Calculated properties

## intermetallic Au$_{5}$Ag$_{4}$Zn$_{4}$ [P$\bar{1}$], neutral Au interstitial, 26 atoms/cell
PBEsol results
remark: doubtful: the cell, or its vacuum, may be too small for this result
electronic density of states near the Fermi level (within about 0.4 eV): 0.251 states/eV per atom

## intermetallic Sc$_{6}$Au$_{5}$Ga [C2/m], neutral vacancy on the Au sublattice (8-fold site), 36 atoms/cell
PBEsol results
electronic density of states near the Fermi level (within about 0.4 eV): 0.785 states/eV per atom

## Te3As4 [R-3m]
HSEsol results
remark: doubtful
electronic density of states near the Fermi level (within about 0.4 eV): 0.173 states/eV per atom

## intermetallic SrPt$_{3}$ [R$\bar{3}$m], neutral vacancy on the Sr sublattice (16-fold site), 36 atoms/cell
PBEsol results
electronic density of states near the Fermi level (within about 0.4 eV): 0.583 states/eV per atom

## intermetallic Y$_{2}$AuIn$_{8}$ [Cmmm], substitutional La impurity at the Y site, 1 of 6 replaced
HSE06 results
electronic density of states near the Fermi level (within about 0.4 eV): 0.348 states/eV per atom

## intermetallic Ir$_{2}$PdSn$_{4}$ [R$\bar{3}$m], substitutional Cd impurity at the Sn site (6-fold site), 1 of 16 replaced
optB88-vdW results
electronic density of states near the Fermi level (within about 0.4 eV): 0.449 states/eV per atom

## Mg2In3 [R-3m]
PBEsol results
remark: doubtful: it relaxed to a cell whose proportions differ from the given one's by over 8%
electronic density of states near the Fermi level (within about 0.4 eV): 0.392 states/eV per atom

## intermetallic Mn$_{4}$CoPt$_{3}$ [Pmmm]
r2SCAN results
electronic density of states near the Fermi level (within about 0.4 eV): 0.357 states/eV per atom
spin polarisation in the vicinity of the Fermi level: 24.13 %
maximum local spin moment: 3.971 Bohr magnetons